We ran r2SCAN on Ir on Al's site in NiAl [Pm-3m] and found that its Bader charge of Ir is -1.60 e, its magnetic moment of Ir is 0 μB, its relaxation volume is 1.9 Å³, its shortest Ir-Ni distance is 2.59 Å and its shortest Ir-Al distance is 2.77 Å.
We ran r2SCAN on an extra Ir atom in amorphous Al2O3 (charge +1, mean over cells) (remark: a learned potential made the glass) and found that its Bader charge of Ir (at the transition state of migration) is 0.20 e and its strain energy of the glass (at the transition state of migration) is 3.76 eV.
We ran r2SCAN on iridium diffusing by the vacancy mechanism in Al3Ti [I4/mmm] (from substitutional Ir on the Al sublattice plus an Al vacancy, the most stable pair having Ir on an Ti site) and found that its Bader charge of Ir (in the lowest state) is -3.47 e, its magnetic moment of Ir (in the lowest state) is 0 μB, its relaxation volume (in the lowest state) is -7.5 Å³, its shortest Ir-Al distance (in the lowest state) is 2.55 Å and its shortest Ir-Ti distance (in the lowest state) is 2.72 Å.
We ran r2SCAN on r2SCAN+rVV10 geometries on a surface Ir atom (bonded to 9 Ir, and to F of the adsorbate; level with the adsorbate-free surface's top heavy atom; Ir-Ir 2.69 to 2.75 Å, Ir-adsorbate F 1.94 Å) beside the adsorbed product of the step WF6 → WF5* + F* on bare Ir(111) (coverage 0.98 per nm²) (remark: the product may have lower forms) and found that its Bader charge of Ir (ground state) is 0.33 e and its Bader charge of Ir (with the core hole, counting its charge) is 0.14 e.
When the Ir_Ti defect in TiSi2 [Fddd] is calculated with r2SCAN, the Bader charge of Ir is -1.30 e, the magnetic moment of Ir is 0 μB, the shortest Ir-Si distance is 2.54 Å and the shortest Ir-Ti distance is 3.20 Å.
We ran r2SCAN on the Ir_Al defect in AlSc [Pm-3m] and found that its Bader charge of Ir is -2.71 e, its magnetic moment of Ir is 0 μB, its relaxation volume is -6.3 Å³, its shortest Ir-Sc distance is 2.85 Å and its shortest Ir-Al distance is 3.40 Å.